Calculated properties

1. extra K atom in borophosphosilicate glass with 3 B and 2 P per 14 Si, charge +1, Fermi level at mid-gap, mean over cells' lowest sites: HSE06 on r²SCAN geometries (remark: not checked against measurements; the glass is a bond-switching model) solution energy relative to a free potassium atom -3.59 eV
2. amorphous SiBCN network in which 8% of the atoms are hydrogen (simulation cell Si28B24N54C8H10), one H2 molecule, at one cell's lowest site, centred 2.53 Å from the nearest atom of the undisturbed glass, closest contact H to H 2.51 Å: rev-vdW-DF2 on r²SCAN+rVV10 geometries (remark: not checked against measurements; the glass is a bond-switching model; for the intact gas, which may also react with the glass) E(host + dissolved gas) − E(host) − E(free gas) -0.19 eV
3. WSi2 in I4/mmm, No. 139, sodium at an interstitial site: r2SCAN (remark: not checked against measurements; may not be converged with the cell's size; it pushes an atom of Si off its site) dissolution energy of Na, referenced to bulk Na 8.14 eV
4. interstitial Sb in fluorinated silica glass (SiOF) containing 7% F, charge +3, Fermi level at mid-gap, mean over cells' lowest sites: r2SCAN (remark: not checked against measurements; the glass is a bond-switching model) E_sol (ref. bulk Sb) 8.01 eV, solution energy relative to a free antimony atom 5.47 eV
5. interstitial Ga atom in a-SiC:H with 42% H, charge +1, Fermi level at mid-gap, mean over cells' lowest sites: DD-PBE0 on r²SCAN geometries (remark: not checked against measurements; the glass is a bond-switching model) solution energy relative to a free gallium atom -0.53 eV
6. one excess Cu atom in amorphous carbon hydrogenated to 36 at.% H, charge 0, mean over cells' lowest sites: r²SCAN+rVV10 on r²SCAN geometries (remark: not checked against measurements; the glass is a bond-switching model; the glass settled further in some cells) E_sol (ref. bulk Cu) 1.62 eV, solution energy relative to a free copper atom -2.52 eV
7. AlRu in Pm-3m, No. 221, He trapped at a vacancy of Al, He next to 7 Al and 7 Ru, one Ru atom moved from its own site to a site of Al, including the vacancy's formation, He taken from He gas, removed Al referred to the pure element: r²SCAN+rVV10 on rescaled r²SCAN geometries (remark: not checked against measurements) solution energy without ZPE correction 5.60 eV, zero-point-corrected dissolution energy (zero-point term from r²SCAN) 5.68 eV
8. Si32C16O48H32 supercell representing OSG (SiCOH) with one CH2 bridge per three oxygen bridges, one HF molecule, at one cell's lowest site, centred 2.03 Å from the nearest atom of the undisturbed glass, closest contact H to O 1.55 Å: rev-vdW-DF2 on r²SCAN+rVV10 geometries (remark: not checked against measurements; the glass is a bond-switching model) E(host + dissolved gas) − E(host) − E(free gas) -0.52 eV